DFT results

formula; case; theory; new In-O bond length in the product [angstrom]; new C-O bond length in the product [angstrom]
hydroxylated bixbyite In2O3(111) at a bridging-OH density of 3.4 nm⁻²; "reaction O-InMe2* + N2O → O-InMe(OMe)* + N2 (oxidant's insertion; following O-H* + InMe3 → O-InMe2* + CH4; the grafted In is bonded to one O and one OH of the surface), 1.78 nm² surface cell"; r2SCAN+rVV10; 2.08; 1.42